Calculated properties

compound & case & functional & remark & result \\
\hline
amorphous In-Ga-Zn-O (In:Ga:Zn = 2:3:1) & Ga atom (bonded to 4 O; 3.13 Å from the defect) at an O vacancy holding one H (charge +1; as H on metal; the missing O was bonded to 1 In, 2 Ga and 1 Zn; nearest metals Ga at 1.8 Å, Zn at 2.2 Å, In at 2.4 Å, Ga at 3.1 Å and Zn at 3.5 Å) & DFT (r2SCAN) & such values missed their lab check; a learned potential made the glass; includes a lasting rearrangement of the glass & quadrupole coupling C_Q of ⁷¹Ga -23.8 MHz; field-gradient asymmetry η 0.65 \\
amorphous GaZnO_x (Ga/Zn = 5/1) & Ga atom (bonded to 4 O at 1.83 to 1.89 Å), quenched, defect-free, sample ID 5 & DFT (r2SCAN) & such values missed their lab check; a learned potential made the glass & quadrupole coupling C_Q of ⁷¹Ga 10.1 MHz; field-gradient asymmetry η 0.80 \\
amorphous Ga-Zn oxide (Ga:Zn = 2:1) & Ga atom (bonded to 5 O at 1.89 to 2.07 Å), defect-free, quenched sample 5 & HSE06 on r2SCAN geometries & such values missed their lab check; a learned potential made the glass & quadrupole coupling C_Q of ⁷¹Ga 9.3 MHz \\
a-Ga$_{2}$O$_{3}$ & Ga atom (bonded to 4 O; to 5 O without the defect; 2.05 Å from the defect) at an O vacancy (charge 0; the missing O was bonded to 3 Ga; nearest metals Ga at 1.6 Å, Ga at 1.8 Å, Ga at 2.1 Å, Ga at 3.1 Å and Ga at 3.3 Å) & DFT (r2SCAN) & such values missed their lab check; a learned potential made the glass & quadrupole coupling C_Q of ⁷¹Ga 20.1 MHz; field-gradient asymmetry η 0.55 \\
amorphous In-Ga oxide (In:Ga = 1:5) & Ga atom (bonded to 4 O; 2.44 Å from the defect) at interstitial H (charge -1; as H on metal; nearest metals Ga at 1.6 Å, Ga at 2.3 Å, Ga at 2.4 Å, Ga at 2.8 Å and Ga at 3.0 Å) & HSE06 on r2SCAN geometries & such values missed their lab check; a learned potential made the glass; usually not the lowest form at this charge & quadrupole coupling C_Q of ⁷¹Ga -17.2 MHz \\
amorphous In-Ga-Zn oxide (In:Ga:Zn = 1:4:1) & Ga atom (bonded to 5 O; 3.45 Å from the defect) at an O vacancy holding two H (charge 0; as two H on metals; the missing O was bonded to 1 In, 1 Ga and 1 Zn; nearest metals Ga at 1.7 Å, Zn at 2.1 Å, In at 2.3 Å, Ga at 3.3 Å and Ga at 3.7 Å) & HSE06 on r2SCAN geometries & such values missed their lab check; a learned potential made the glass & quadrupole coupling C_Q of ⁷¹Ga 8.6 MHz \\
amorphous In-Ga oxide (In:Ga = 1:2) & Ga atom (with a share of the trapped electrons; neighbours O at 1.85, 1.96 and 1.98 Å; nearest metal In at 2.73 Å; 2.54 Å from the defect) at interstitial H (charge -1; as a hydroxyl; nearest metals Ga at 2.4 Å, Ga at 2.5 Å, Ga at 2.5 Å, In at 2.9 Å and Ga at 3.2 Å) & DFT (r2SCAN) & such values missed their lab check; a learned potential made the glass; metals trap two of the electrons, and in HSE06 such forms are almost never as stable as charge +1 & quadrupole coupling C_Q of ⁷¹Ga 23.5 MHz; field-gradient asymmetry η 0.49 \\
amorphous In-Ga-Zn-O (In:Ga:Zn = 1:3:2) & Ga atom (neighbours O at 1.82, 1.84, 1.87 and 1.89 Å; nearest metal Zn at 2.81 Å; 2.32 Å from the defect) at interstitial H (charge +1; as a hydroxyl; nearest metals Ga at 2.3 Å, Zn at 2.4 Å, Zn at 2.4 Å, Ga at 2.7 Å and Zn at 2.7 Å) & DFT (r2SCAN) & such values missed their lab check; a learned potential made the glass & quadrupole coupling C_Q of ⁷¹Ga -14.5 MHz; field-gradient asymmetry η 0.79 \\
amorphous GaZnO_x (Ga/Zn = 1/1) & Ga atom (bonded to 4 O; 3.99 Å from the defect) at an O vacancy holding one H (charge -1; as H on metal; the missing O was bonded to 2 Ga and 2 Zn; nearest metals Ga at 1.1 Å, Ga at 1.7 Å, Zn at 2.3 Å, Zn at 2.4 Å and Zn at 3.5 Å) & DFT (r2SCAN) & such values missed their lab check; a learned potential made the glass; metals trap two of the electrons & quadrupole coupling C_Q of ⁷¹Ga 19.9 MHz; field-gradient asymmetry η 0.86 \\
amorphous GaZnO_x (Ga/Zn = 1/2) & Ga atom (with a share of the trapped electrons; neighbours O at 1.86, 1.87 and 1.92 Å; nearest metal Ga at 2.62 Å; 1.56 Å from the defect) at an O vacancy (charge 0; the missing O was bonded to 3 Ga and 1 Zn; nearest metals Ga at 1.6 Å, Ga at 1.7 Å, Ga at 2.1 Å, Zn at 2.4 Å and Ga at 3.1 Å) & HSE06 on r2SCAN geometries & such values missed their lab check; a learned potential made the glass & quadrupole coupling C_Q of ⁷¹Ga -12.4 MHz; field-gradient asymmetry η 0.58 \\
amorphous InGaO_x (In/Ga = 3/1) & Ga atom (bonded to 4 O; 3.21 Å from the defect) at interstitial H (charge -1; as a hydroxyl; nearest metals Ga at 2.7 Å, Ga at 2.7 Å, In at 2.8 Å, In at 2.8 Å and Ga at 3.2 Å) & HSE06 on r2SCAN geometries & such values missed their lab check; a learned potential made the glass; metals trap two of the electrons, and in HSE06 such forms are almost never as stable as charge +1; includes a lasting rearrangement of the glass; the sign means little, as η is near 1 & quadrupole coupling C_Q of ⁷¹Ga 14.5 MHz \\
amorphous In-Ga-Zn-O (In:Ga:Zn = 3:2:1) & Ga atom (bonded to 5 O; 2.96 Å from the defect) at interstitial H (charge -1; as a hydroxyl; nearest metals In at 2.6 Å, In at 2.6 Å, Ga at 2.7 Å, In at 2.7 Å and Ga at 3.0 Å) & HSE06 on r2SCAN geometries & such values missed their lab check; a learned potential made the glass; it may ionize in a larger cell; metals trap two of the electrons, and in HSE06 such forms are almost never as stable as charge +1 & quadrupole coupling C_Q of ⁷¹Ga -16.9 MHz \\
amorphous In-Ga-Zn-O (In:Ga:Zn = 1:1:4) & Ga atom (neighbours O at 1.83, 1.85 and 1.88 Å; H at 1.63 Å; nearest metal Zn at 2.96 Å; 1.63 Å from the defect) at an O vacancy holding two H (charge +2; as one H on metal and a hydroxyl; the missing O was bonded to 1 In, 1 Ga and 2 Zn; nearest metals Ga at 1.9 Å, Zn at 2.0 Å, In at 2.6 Å, Ga at 3.3 Å and Zn at 3.5 Å) & HSE06 on r2SCAN geometries & such values missed their lab check; a learned potential made the glass; the structure isn't a minimum in HSE06; the sign means little, as η is near 1 & quadrupole coupling C_Q of ⁷¹Ga 8.0 MHz; field-gradient asymmetry η 0.98 \\
amorphous GaZnO_x (Ga/Zn = 1/5) & Ga atom (bonded to 4 O; 3.53 Å from the defect) at an O vacancy holding one H (charge -1; as H on metal; the missing O was bonded to 2 Ga and 1 Zn; nearest metals Ga at 1.6 Å, Zn at 2.0 Å, Ga at 2.9 Å, Zn at 3.0 Å and Zn at 3.3 Å) & HSE06 on r2SCAN geometries & such values missed their lab check; a learned potential made the glass; metals trap two of the electrons, and in HSE06 such forms are almost never as stable as charge +1 & quadrupole coupling C_Q of ⁷¹Ga -18.1 MHz \\
amorphous In-Ga-Zn-O (In:Ga:Zn = 1:3:6) & Ga atom (bonded to 4 O; 2.93 Å from the defect) at an O vacancy holding one H (charge +1; as H on metal; the missing O was bonded to 1 Ga and 3 Zn; nearest metals Zn at 1.8 Å, Zn at 1.8 Å, Zn at 2.7 Å, Zn at 2.9 Å and Ga at 2.9 Å) & HSE06 on r2SCAN geometries & such values missed their lab check; a learned potential made the glass; includes a lasting rearrangement of the glass & quadrupole coupling C_Q of ⁷¹Ga -16.8 MHz \\
amorphous InGaO_x (In/Ga = 1/1) & Ga atom (bonded to 4 O; 3.88 Å from the defect) at an O vacancy (charge +2; the missing O was bonded to 2 In and 1 Ga; nearest metals In at 2.3 Å, In at 2.4 Å, Ga at 3.3 Å, In at 3.4 Å and In at 3.6 Å) & HSE06 on r2SCAN geometries & such values missed their lab check; a learned potential made the glass & quadrupole coupling C_Q of ⁷¹Ga -17.9 MHz \\